Al4BSb5 (space group No. 44) | BLYP | computed band gap 0.42 eV
Sr2SbBr (space group No. 166) | WC | computed band gap 0.89 eV
Ag4Al3 (space group No. 71) | HSE06 | computed band gap 0.00 eV
Y2SiMoO8 (space group No. 82), ε_biax = +2.4% in the (001) plane | PBEsol | computed band gap 2.34 eV